First-principles data

With r2SCAN, we obtain for rutile VO2 (space group P42/mnm) a length of lattice vector a of 4.545 angstrom, a c lattice constant of 2.836 angstrom, a crystal density of 4.702 g/cc, an average nearest-neighbour interatomic distance of 1.914 angstrom and an average distance d_avg from V to the 6 nearest atoms of 1.919 angstrom. Measurements on it find a = 4.549 Å (tetragonal) and a density of 4.65 g/cm³ (C4 (rutile type)).
With PBE+D3(BJ), we obtain for a two-dimensional structure of Cr₂S₂Se (bilayer, 180° twist, S on top of Cr) a length of lattice vector a of 3.407 angstrom, an average nearest-neighbour interatomic distance of 2.246 angstrom, a z_max − z_min of the atomic positions of 16.25 angstrom and a center-to-center interlayer distance of 9.552 angstrom.
Calculations on ordered Ta₀.₅Nb₀.₅N (space group P6̄m2) with LDA yield a length of lattice vector a of 2.913 angstrom, a c lattice constant of 5.695 angstrom, a crystal density of 11.98 g/cc, an average nearest-neighbour interatomic distance of 2.200 angstrom and an average distance d_avg from Ta to the 6 nearest atoms of 2.197 angstrom.
Calculations on a two-dimensional structure of NbSSe (bilayer, 180° twist, Se on top of S) with PBE+D3(BJ) yield a length of lattice vector a of 3.365 angstrom, an average nearest-neighbour interatomic distance of 2.508 angstrom, a z_max − z_min of the atomic positions of 9.817 angstrom and a center-to-center interlayer distance of 6.571 angstrom.